Calculated properties

PET-MAD-S 1.6 (machine-learned potential) run on HgZn4Se4Te (Imm2) finished: bulk modulus B = 55 GPa